{"formula": "tetragonal PbTiO3", "sg": "P4mm", "xc": "r2SCAN", "hydrogenic acceptor ionization energy EA [meV]": 8.42, "aB* of a hydrogen-like acceptor [Å]": 24.0, "hydrogenic donor ionization energy ED [meV]": 30.64, "effective Bohr radius of a hydrogenic donor [Å]": 6.4, "effective static dielectric constant seen by a point charge": 36.6}
{"formula": "CaSnSe2", "sg": "R-3m", "xc": "r2SCAN+rVV10", "hydrogenic acceptor ionization energy EA [meV]": 2.60, "aB* of a hydrogen-like acceptor [Å]": 68.2, "hydrogenic donor ionization energy ED [meV]": 2.56, "effective Bohr radius of a hydrogenic donor [Å]": 70.2, "effective static dielectric constant seen by a point charge": 41.0}
{"formula": "ScGaO3", "sg": "P63/mmc", "xc": "r2SCAN", "hydrogenic acceptor ionization energy EA [meV]": 66.76, "aB* of a hydrogen-like acceptor [Å]": 5.3, "hydrogenic donor ionization energy ED [meV]": 16.31, "effective Bohr radius of a hydrogenic donor [Å]": 21.1, "effective static dielectric constant seen by a point charge": 21.0}